Relaxed structures from a DFT study of these cases:
- a Si vacancy with added H near the interface of Si3N4 on Si(001)
- a Si vacancy near the interface of Si3N4 on Si(001)

They can include metastable forms and reference structures, such as a clean host or a free molecule. Learned potentials proposed many of the starting structures, and made any amorphous part.

A periodic cell (H19N72Si162, charge +2, net moment 1 μB), relaxed in HSE06:
253
Lattice="11.5491 0 0 0 11.5491 0 0.5542 0.4135 28.1478" pbc="T T T"
N 6.871 3.527 0.035
Si 6.565 8.944 0.039
N 11.419 5.009 0.107
N 6.554 10.632 0.123
H 0.09 5.987 0.247
N 4.05 3.942 0.463
N 4.16 0.222 0.572
Si 9.714 0.453 0.799
Si 9.934 4.546 0.982
Si 9.725 8.47 0.964
Si 2.496 3.462 1.144
Si 5.649 3.798 1.213
Si 2.554 11.521 1.237
Si 2.824 7.722 1.345
Si 5.645 11.409 1.411
Si 5.217 7.831 1.557
Si 9.97 2.361 2.219
Si 2.134 5.656 2.342
Si 9.78 6.386 2.368
Si 5.892 5.803 2.508
Si 9.637 10.203 2.482
Si 5.994 1.912 2.576
Si 2.172 9.639 2.583
Si 2.275 1.805 2.706
Si 5.72 9.676 2.935
Si 8.04 2.154 3.724
Si 0.191 6.046 3.692
Si 0.205 2.142 3.788
Si 7.883 6.043 3.763
Si 0.103 9.879 3.766
Si 3.972 5.765 3.883
Si 7.832 9.845 3.952
Si 4.151 1.925 4.058
Si 3.844 9.733 4.226
Si 0.183 4.106 5.106
Si 7.933 4.076 5.111
Si 0.172 7.915 5.13
Si 0.165 0.219 5.194
Si 7.898 0.266 5.227
Si 7.856 7.876 5.231
Si 4.05 3.923 5.3
Si 3.952 7.69 5.311
Si 4.007 0.119 5.499
Si 9.83 4.057 6.514
Si 9.813 7.84 6.537
Si 9.811 0.172 6.605
Si 2.063 4.029 6.556
Si 6.025 4.03 6.553
Si 2.02 7.837 6.601
Si 5.935 7.828 6.587
Si 2.01 0.196 6.689
Si 6.018 0.178 6.685
Si 9.812 2.153 7.914
Si 9.812 5.94 7.942
Si 9.808 9.743 7.934
Si 5.98 2.146 7.97
Si 2.034 2.153 7.976
Si 2.051 5.928 7.953
Si 5.969 5.927 7.954
Si 5.975 9.74 7.962
Si 2.063 9.753 7.963
Si 4.007 2.156 9.275
Si 7.906 2.152 9.314
Si 11.687 2.153 9.348
Si 7.881 5.947 9.316
Si 11.715 5.932 9.341
Si 4.006 5.965 9.273
Si 4.017 9.746 9.283
Si 7.89 9.7 9.323
Si 11.71 9.71 9.339
Si 4.013 0.17 10.539
Si 7.928 0.16 10.552
Si 11.683 0.157 10.583
Si 3.991 4.075 10.655
Si 7.88 4.06 10.726
Si 4.011 7.838 10.707
Si 11.708 4.057 10.752
Si 7.863 7.804 10.76
Si 11.73 7.803 10.767
Si 5.959 11.691 11.836
Si 2.096 11.684 11.885
Si 9.796 11.659 11.967
Si 2.139 4.131 12.109
Si 5.873 4.141 12.053
Si 9.793 4.076 12.112
Si 2.13 7.822 12.148
Si 5.899 7.815 12.126
Si 9.793 7.774 12.117
Si 1.954 2.071 13.137
Si 6.082 2.085 13.07
Si 9.802 2.053 13.256
Si 2.07 9.857 13.34
Si 5.979 9.867 13.286
Si 9.793 9.752 13.354
Si 5.855 5.922 13.637
Si 9.794 5.918 13.613
Si 2.15 5.943 13.675
Si 7.835 2.008 14.553
Si 11.733 2.014 14.617
Si 4.046 10.142 14.56
Si 7.866 9.739 14.68
Si 11.7 9.785 14.712
Si 7.808 5.853 14.945
Si 11.748 5.934 15.01
Si 4.015 6.022 15.248
H 4.142 1.675 15.449
Si 7.856 11.71 15.935
Si 4.116 8.341 15.978
Si 11.634 11.719 16.031
Si 7.829 3.743 16.084
Si 11.717 3.795 16.1
Si 4.027 0.366 16.177
Si 7.773 7.88 16.158
Si 11.824 7.998 16.251
H 9.607 9.827 17.129
Si 9.685 0.682 17.297
Si 9.78 3.145 17.292
Si 9.737 8.338 17.32
Si 1.975 0.267 17.415
Si 3.972 4.289 17.449
Si 2.335 8.718 17.387
Si 6.054 11.714 17.417
Si 5.911 8.568 17.46
Si 6.19 3.204 17.712
Si 1.747 3.301 17.789
N 6.105 10.15 18.197
N 2.107 10.273 18.256
N 1.591 1.646 18.504
N 6.325 1.551 18.485
N 2.749 7.429 18.508
N 5.621 7.383 18.7
N 9.794 3.992 18.878
N 1.269 4.548 18.946
H 6.402 6.769 18.901
H 11.567 7.203 18.863
H 6.847 10.111 18.905
N 6.687 4.344 18.969
N 4 5.044 19.237
Si 4.152 6.866 19.369
N 11.135 9.898 19.437
Si 9.932 11.161 19.421
Si 1.334 7.346 19.512
Si 9.825 8.724 19.63
Si 8.245 4.071 19.71
Si 11.29 4.247 19.784
Si 1.245 10.166 19.792
Si 0.772 1.367 20.082
N 8.758 10.082 20.134
N 10.666 0.875 20.247
Si 6.446 1.682 20.247
Si 5.401 4.27 20.181
Si 2.393 4.891 20.262
H 10.047 1.636 20.501
N 1.643 8.734 20.515
N 7.835 2.633 20.645
N 5.114 2.693 20.695
N 0.513 2.939 20.669
N 1.719 6.342 20.793
N 1.597 11.538 20.814
H 4.037 10.309 20.862
N 9.302 7.767 20.992
H 6.162 8.71 21.007
N 8.4 5.057 21.115
N 4.119 7.119 21.121
N 10.945 5.068 21.285
N 6.009 0.562 21.514
H 6.525 5.794 21.543
Si 2.56 7.728 21.513
N 5.758 5.137 21.597
Si 8.368 9.223 21.621
N 3.115 4.376 21.748
Si 9.603 6.166 21.711
N 6.64 9.228 21.739
N 4.008 10.407 21.877
Si 8.326 3.594 22.024
Si 11.258 3.495 22.066
Si 4.9 1.783 22.168
Si 4.277 5.702 22.2
Si 2.667 11.473 22.236
N 3.184 1.579 22.344
Si 5.718 10.573 22.309
N 9.801 2.769 22.39
H 11.603 8.776 22.522
Si 2.522 3.107 22.816
H 11.032 11.575 22.813
N 11.319 7.956 23.043
N 2.428 8.08 23.098
N 0.847 3.056 23.216
N 8.989 9.542 23.238
N 9.3 6.424 23.434
N 8.015 3.808 23.722
N 5.457 2.023 23.814
Si 9.836 8.087 23.842
N 2.108 10.842 23.798
N 10.905 11.531 23.821
N 8.24 0.943 23.87
Si 9.126 2.408 23.922
N 4.239 5.944 23.894
Si 1.122 7.426 23.931
N 6.074 10.816 24.009
N 1.389 5.785 24.079
H 4.445 7.926 24.244
Si 9.246 11.081 24.195
N 3.116 3.532 24.34
Si 2.68 9.253 24.311
Si 6.606 0.874 24.454
H 0.635 5.272 24.528
Si 8.409 5.327 24.499
Si 2.85 5.197 24.745
N 4.313 8.833 24.679
Si 12.01 2.751 24.844
Si 0.816 11.547 24.777
N 7.056 6.293 24.893
Si 5.507 5.641 25.017
N 10.306 2.525 25.074
Si 4.482 2.788 25.066
N 1.415 8.441 25.31
Si 5.573 9.765 25.296
N 1.319 1.491 25.527
N 10.113 8.407 25.556
N 5.241 4.141 25.78
N 11.97 4.096 25.896
N 8.816 10.834 25.863
N 9.134 4.889 26.023
N 11.912 10.719 26.146
N 6.585 1.003 26.191
N 3.939 1.727 26.309
Si 10.332 3.732 26.26
N 6.992 8.835 26.285
Si 11.676 9.046 26.258
Si 6.778 7.071 26.449
Si 8.83 9.224 26.361
N 2.829 5.33 26.479
N 4.758 10.573 26.523
N 5.198 6.516 26.556
Si 2.324 1.715 26.944
Si 5.048 0.626 27.002
H 4.045 10.034 26.994
Si 8.008 11.933 27.041
Si 4.454 5.058 27.068
Si 1.435 4.571 27.164
H 10.29 3.247 27.64
Si 8.591 5.081 27.69
N 7.793 6.579 27.698
Si 12.006 11.078 27.826
N 9.038 1.325 27.907
N 2.08 3.18 27.937
N 11.608 9.255 28.021
N 2.042 11.888 27.999
H 7.768 2.975 28.13
H 8.386 7.311 28.077
H 3 8.321 28.064
N 8.847 8.994 28.066

A periodic cell (H19N72Si162, charge +2, net moment 1 μB), relaxed in HSE06:
253
Lattice="11.5491 0 0 0 11.5491 0 0.5542 0.4135 28.1478" pbc="T T T"
N 6.871 3.53 0.026
Si 6.565 8.949 0.046
N 11.413 5.015 0.108
N 6.546 10.636 0.117
H 0.091 5.988 0.266
N 4.051 3.941 0.459
N 4.157 0.226 0.572
Si 9.712 0.45 0.807
Si 9.932 4.544 0.987
Si 9.726 8.468 0.965
Si 2.498 3.463 1.145
Si 5.651 3.795 1.21
Si 2.552 11.519 1.238
Si 2.828 7.716 1.34
Si 5.642 11.409 1.413
Si 5.22 7.823 1.556
Si 9.972 2.355 2.221
Si 2.139 5.649 2.337
Si 9.781 6.381 2.372
Si 5.896 5.795 2.506
Si 9.641 10.194 2.488
Si 5.998 1.907 2.573
Si 2.176 9.629 2.579
Si 2.278 1.8 2.702
Si 5.726 9.668 2.933
Si 8.043 2.137 3.722
Si 0.199 6.029 3.688
Si 0.209 2.125 3.784
Si 7.885 6.026 3.763
Si 0.109 9.858 3.769
Si 3.977 5.747 3.878
Si 7.837 9.822 3.958
Si 4.156 1.907 4.053
Si 3.849 9.712 4.224
Si 0.195 4.085 5.097
Si 7.939 4.055 5.107
Si 0.182 7.888 5.131
Si 0.175 0.2 5.191
Si 7.906 0.246 5.225
Si 7.865 7.849 5.238
Si 4.057 3.904 5.293
Si 3.96 7.667 5.309
Si 4.015 0.099 5.494
Si 2.073 3.998 6.55
Si 6.03 4 6.548
Si 9.841 4.028 6.497
Si 9.828 7.792 6.541
Si 9.822 0.148 6.6
Si 2.032 7.803 6.604
Si 5.94 7.794 6.591
Si 2.021 0.171 6.685
Si 6.025 0.153 6.681
Si 9.827 2.135 7.902
Si 9.832 5.885 7.949
Si 9.825 9.705 7.912
Si 2.049 2.125 7.976
Si 5.988 2.119 7.969
Si 2.066 5.888 7.954
Si 5.978 5.887 7.957
Si 2.077 9.724 7.955
Si 5.984 9.711 7.955
Si 4.019 2.116 9.282
Si 7.925 2.13 9.297
Si 11.698 2.13 9.338
Si 4.016 5.899 9.281
Si 7.894 5.877 9.314
Si 4.029 9.719 9.28
Si 7.912 9.664 9.295
Si 11.72 9.68 9.321
Si 0.192 5.862 9.354
Si 7.959 11.675 10.504
Si 4.028 11.682 10.554
Si 11.699 11.676 10.555
Si 4.005 4.018 10.691
Si 4.019 7.79 10.679
Si 7.892 7.755 10.716
Si 11.74 7.761 10.735
Si 0.217 4 10.793
Si 7.868 4.011 10.753
Si 6.028 11.668 11.784
Si 9.812 11.644 11.93
Si 2.074 11.676 11.862
Si 5.876 4.006 12.103
Si 9.812 4.046 12.092
Si 5.929 7.73 12.061
Si 9.809 7.739 12.092
Si 2.133 7.758 12.112
Si 2.181 3.986 12.184
Si 5.911 1.944 13.244
Si 9.841 2.029 13.245
Si 6.013 9.79 13.159
Si 9.824 9.732 13.309
Si 2.074 9.808 13.258
Si 2.196 1.924 13.368
Si 2.153 5.894 13.648
Si 5.861 5.873 13.604
Si 9.809 5.892 13.598
Si 4.088 10.264 14.361
Si 7.868 2.028 14.483
Si 4.119 1.16 14.569
Si 11.752 1.985 14.587
Si 7.871 9.672 14.602
Si 11.726 9.765 14.68
Si 7.811 5.838 14.921
Si 11.759 5.92 15.005
Si 4.017 6.127 15.187
Si 7.962 11.685 15.785
Si 4.101 8.516 15.925
Si 11.616 11.702 16.004
Si 7.844 3.729 16.062
Si 11.718 3.77 16.081
Si 7.802 7.87 16.137
Si 11.829 8.001 16.239
H 3.143 0.704 16.76
H 9.599 9.843 17.126
Si 9.693 0.681 17.31
Si 9.781 3.15 17.291
Si 9.746 8.357 17.322
Si 3.956 4.324 17.438
Si 5.92 8.585 17.384
Si 2.328 8.777 17.375
Si 1.876 0.317 17.464
Si 6.508 11.719 17.53
Si 6.185 3.245 17.679
Si 1.722 3.321 17.796
N 6.101 10.203 18.14
N 2.103 10.324 18.268
N 6.379 1.56 18.497
N 1.503 1.681 18.535
N 2.754 7.474 18.482
N 5.601 7.487 18.692
N 9.789 4.004 18.878
N 1.259 4.575 18.95
H 11.572 7.239 18.86
N 6.685 4.351 18.96
H 6.428 7.034 19.062
N 4 5.082 19.23
H 6.042 10.123 19.153
Si 4.148 6.91 19.353
N 11.128 9.923 19.445
Si 1.344 7.384 19.496
Si 9.919 11.179 19.454
Si 9.81 8.751 19.638
Si 8.242 4.091 19.707
Si 11.282 4.273 19.789
Si 1.237 10.199 19.802
Si 0.731 1.399 20.113
Si 5.392 4.29 20.164
N 8.761 10.108 20.166
N 10.631 0.902 20.28
Si 6.453 1.71 20.278
Si 2.392 4.92 20.253
N 1.657 8.766 20.508
H 10.009 1.649 20.571
N 5.104 2.706 20.676
N 7.835 2.656 20.655
N 0.496 2.973 20.687
N 1.733 6.378 20.776
N 1.57 11.568 20.834
H 4.005 10.324 20.873
N 9.274 7.783 20.99
N 8.391 5.08 21.113
N 4.135 7.153 21.115
H 6.063 8.552 21.249
N 10.939 5.105 21.287
N 5.998 0.577 21.515
Si 2.568 7.758 21.508
N 5.749 5.146 21.587
H 6.545 5.768 21.553
Si 8.346 9.235 21.623
N 3.109 4.4 21.74
Si 9.593 6.191 21.713
N 6.612 9.258 21.729
N 3.989 10.433 21.886
Si 8.322 3.623 22.032
Si 11.25 3.536 22.08
Si 4.883 1.803 22.167
Si 4.276 5.721 22.197
Si 2.647 11.5 22.247
N 3.171 1.604 22.341
Si 5.697 10.593 22.323
N 9.796 2.801 22.396
H 11.595 8.799 22.525
Si 2.512 3.134 22.815
H 11.025 11.582 22.814
N 11.31 7.971 23.035
N 2.423 8.098 23.093
N 0.839 3.084 23.222
N 8.975 9.555 23.237
N 9.291 6.442 23.434
N 8.004 3.827 23.725
N 5.449 2.041 23.808
Si 9.829 8.104 23.843
N 2.098 10.859 23.803
N 10.895 11.542 23.821
N 8.232 0.961 23.866
Si 9.117 2.426 23.925
N 4.237 5.961 23.89
Si 1.116 7.443 23.924
N 6.059 10.839 24.016
N 1.385 5.802 24.079
Si 9.236 11.095 24.195
N 3.113 3.552 24.335
H 4.435 7.933 24.255
Si 2.674 9.269 24.312
Si 6.599 0.894 24.459
H 0.635 5.292 24.541
Si 8.405 5.345 24.505
Si 2.846 5.215 24.747
N 4.31 8.849 24.671
Si 12.005 2.767 24.848
Si 0.803 11.561 24.783
N 7.05 6.309 24.892
Si 5.503 5.655 25.018
N 10.3 2.54 25.074
Si 4.474 2.803 25.067
N 1.409 8.457 25.303
Si 5.569 9.778 25.303
N 1.312 1.504 25.527
N 10.108 8.421 25.553
N 5.236 4.154 25.776
N 11.966 4.11 25.898
N 8.804 10.845 25.859
N 9.133 4.904 26.023
N 11.901 10.73 26.149
N 6.581 1.021 26.194
N 3.934 1.738 26.306
Si 10.328 3.746 26.262
N 6.986 8.846 26.282
Si 11.671 9.056 26.259
Si 8.823 9.236 26.361
N 2.826 5.342 26.48
Si 6.773 7.083 26.452
N 4.748 10.587 26.521
N 5.193 6.528 26.555
Si 2.319 1.723 26.947
Si 5.043 0.639 27.005
H 4.051 10.043 27.009
Si 8.002 11.942 27.044
Si 4.451 5.067 27.07
Si 1.433 4.58 27.168
H 10.28 3.246 27.636
Si 8.589 5.089 27.693
N 7.791 6.587 27.696
Si 12.002 11.083 27.832
N 9.04 1.325 27.909
N 2.078 3.187 27.935
N 11.608 9.257 28.019
N 2.04 11.891 27.996
H 7.773 2.98 28.125
H 8.382 7.318 28.078
H 3.006 8.314 28.057
N 8.847 9.002 28.063

A periodic cell (H19N72Si162, charge +1), relaxed in HSE06:
253
Lattice="11.5491 0 0 0 11.5491 0 0.5542 0.4135 28.1478" pbc="T T T"
N 6.883 3.52 0.03
Si 6.571 8.937 0.041
N 11.425 5.004 0.112
N 6.549 10.624 0.11
H 0.112 5.973 0.278
N 4.064 3.929 0.458
N 4.168 0.215 0.567
Si 9.719 0.437 0.814
Si 9.94 4.537 0.986
Si 9.734 8.459 0.968
Si 2.511 3.451 1.147
Si 5.664 3.786 1.214
Si 2.563 11.508 1.237
Si 2.849 7.705 1.356
Si 5.654 11.398 1.41
Si 5.241 7.813 1.566
Si 9.984 2.344 2.228
Si 2.159 5.637 2.352
Si 9.798 6.37 2.381
Si 5.918 5.784 2.52
Si 9.659 10.179 2.501
Si 6.014 1.896 2.578
Si 2.197 9.621 2.591
Si 2.295 1.788 2.707
Si 5.748 9.662 2.94
Si 8.06 2.124 3.737
Si 0.218 6.016 3.703
Si 0.227 2.112 3.793
Si 7.908 6.015 3.785
Si 0.13 9.842 3.788
Si 3.999 5.736 3.895
Si 7.859 9.807 3.978
Si 4.174 1.895 4.062
Si 3.874 9.702 4.237
Si 7.965 4.041 5.13
Si 0.221 4.07 5.115
Si 0.199 0.188 5.208
Si 7.932 0.233 5.246
Si 0.21 7.87 5.155
Si 4.084 3.89 5.308
Si 3.989 7.658 5.328
Si 7.897 7.836 5.271
Si 4.041 0.089 5.509
Si 9.873 4.011 6.523
Si 9.851 0.135 6.625
Si 2.102 3.984 6.57
Si 6.056 3.984 6.572
Si 2.064 7.788 6.63
Si 5.968 7.779 6.621
Si 9.867 7.777 6.582
Si 6.05 0.141 6.703
Si 2.048 0.161 6.706
Si 9.862 2.118 7.934
Si 2.083 2.114 8.004
Si 6.018 2.104 7.996
Si 2.104 5.869 7.981
Si 6.006 5.867 7.989
Si 9.873 5.859 7.991
Si 2.113 9.714 7.98
Si 6.016 9.701 7.983
Si 9.874 9.698 7.952
Si 4.052 2.1 9.316
Si 7.956 2.111 9.324
Si 7.925 5.845 9.348
Si 4.048 5.871 9.325
Si 7.952 9.646 9.318
Si 4.061 9.709 9.312
Si 0.187 2.121 9.374
Si 0.244 5.84 9.399
Si 0.228 9.691 9.373
Si 8.005 11.654 10.528
Si 0.237 11.692 10.628
Si 4.077 11.669 10.595
Si 4.041 3.987 10.747
Si 7.92 7.731 10.737
Si 4.048 7.775 10.708
Si 7.892 3.979 10.798
Si 0.23 7.755 10.765
Si 0.274 3.974 10.851
Si 6.083 11.641 11.81
Si 9.866 11.645 11.95
Si 2.168 11.713 11.969
Si 9.848 4.043 12.124
Si 5.958 7.695 12.086
Si 9.839 7.737 12.109
Si 2.165 7.75 12.149
Si 5.907 3.936 12.171
Si 2.24 3.908 12.275
Si 6.051 9.758 13.173
Si 5.984 1.86 13.321
Si 9.932 2.027 13.268
Si 9.85 9.731 13.321
Si 2.118 9.809 13.299
Si 2.406 1.881 13.597
Si 5.865 5.839 13.632
Si 9.807 5.902 13.625
Si 2.156 5.86 13.66
Si 4.142 10.215 14.4
Si 7.971 1.997 14.504
Si 0.293 1.967 14.618
Si 7.904 9.727 14.617
Si 11.742 9.767 14.697
Si 4.443 1.042 14.962
Si 7.804 5.875 14.961
Si 11.762 5.909 15.017
Si 3.989 6.059 15.204
Si 4.04 8.409 15.88
Si 7.931 11.698 15.879
Si 7.843 3.743 16.049
Si 11.576 11.695 16.034
Si 11.711 3.759 16.092
Si 7.745 7.949 16.16
Si 11.798 7.992 16.247
H 3.085 0.674 16.763
Si 6.006 0.4 17.134
H 9.614 9.851 17.15
Si 9.665 0.682 17.333
Si 9.769 3.145 17.293
Si 9.714 8.36 17.329
Si 5.793 8.705 17.337
Si 3.938 4.357 17.413
Si 2.295 8.758 17.363
Si 1.832 0.3 17.467
Si 6.145 3.3 17.637
Si 1.717 3.319 17.801
N 5.635 10.409 17.838
N 2.109 10.309 18.275
N 6.218 1.635 18.377
N 1.492 1.676 18.54
N 2.724 7.475 18.489
H 4.874 10.458 18.513
N 5.548 7.669 18.732
N 9.79 4.016 18.872
N 6.676 4.392 18.932
H 11.544 7.242 18.881
N 1.259 4.573 18.957
N 4 5.124 19.214
H 6.405 7.342 19.164
Si 4.138 6.953 19.355
N 11.131 9.917 19.445
Si 9.914 11.174 19.448
Si 1.322 7.388 19.507
Si 9.817 8.741 19.638
Si 8.227 4.098 19.674
Si 11.278 4.27 19.788
Si 1.234 10.193 19.804
Si 0.721 1.39 20.114
Si 5.396 4.319 20.139
Si 6.398 1.711 20.162
Si 2.396 4.94 20.243
N 8.767 10.09 20.161
N 10.63 0.876 20.31
N 1.646 8.766 20.525
H 10.005 1.631 20.569
N 7.804 2.644 20.591
N 5.088 2.735 20.651
N 0.483 2.964 20.683
N 1.707 6.377 20.786
N 1.574 11.563 20.833
H 6.189 8.843 20.908
H 3.981 10.259 20.89
N 9.283 7.774 20.997
N 8.382 5.062 21.099
N 4.113 7.147 21.118
N 10.929 5.094 21.291
N 5.973 0.591 21.455
H 6.521 5.807 21.541
Si 2.552 7.747 21.514
N 5.748 5.156 21.578
Si 8.358 9.24 21.623
N 3.101 4.406 21.733
Si 9.579 6.174 21.704
N 6.627 9.259 21.725
N 3.992 10.427 21.894
Si 8.298 3.592 21.991
Si 4.889 1.817 22.129
Si 11.235 3.522 22.07
Si 4.271 5.721 22.188
Si 2.653 11.501 22.24
N 3.175 1.607 22.329
Si 5.709 10.608 22.286
N 9.778 2.776 22.367
H 11.596 8.787 22.521
Si 2.507 3.133 22.798
H 11.024 11.582 22.811
N 11.315 7.97 23.049
N 2.424 8.091 23.101
N 0.832 3.08 23.215
N 8.973 9.543 23.246
N 9.289 6.43 23.429
N 7.998 3.814 23.699
N 5.45 2.033 23.788
Si 9.828 8.091 23.841
N 2.104 10.86 23.804
N 10.897 11.533 23.82
N 8.234 0.95 23.861
Si 9.113 2.42 23.902
N 4.234 5.952 23.886
Si 1.119 7.441 23.935
N 6.069 10.835 23.99
N 1.383 5.799 24.091
H 4.447 7.941 24.223
Si 9.238 11.085 24.192
N 3.106 3.542 24.326
Si 2.681 9.268 24.308
Si 6.6 0.889 24.443
H 0.629 5.287 24.543
Si 8.398 5.329 24.485
Si 2.846 5.205 24.743
N 4.314 8.84 24.672
Si 12.007 2.76 24.84
Si 0.804 11.553 24.78
N 7.048 6.297 24.883
Si 4.473 2.791 25.047
Si 5.5 5.645 25.01
N 10.299 2.539 25.051
N 1.418 8.456 25.312
Si 5.576 9.777 25.279
N 1.31 1.497 25.529
N 10.113 8.408 25.555
N 5.237 4.14 25.765
N 11.965 4.096 25.905
N 8.811 10.835 25.858
N 9.126 4.89 26.009
N 6.587 1.012 26.183
Si 10.322 3.733 26.249
N 11.899 10.726 26.15
N 3.938 1.729 26.297
N 6.994 8.835 26.278
Si 11.675 9.05 26.259
Si 6.777 7.071 26.442
Si 8.83 9.225 26.36
N 2.831 5.324 26.48
N 4.76 10.582 26.506
N 5.198 6.513 26.553
Si 2.325 1.713 26.943
Si 5.05 0.632 26.996
H 4.063 10.033 26.988
Si 8.007 11.931 27.038
Si 4.458 5.05 27.065
Si 1.438 4.565 27.169
H 10.258 3.231 27.622
Si 8.596 5.08 27.683
N 7.796 6.577 27.687
Si 12.008 11.074 27.832
N 9.043 1.306 27.916
N 2.087 3.175 27.938
N 11.614 9.25 28.02
N 2.048 11.881 27.996
H 7.784 2.97 28.129
H 8.386 7.309 28.071
H 3.024 8.3 28.073
N 8.854 8.992 28.065
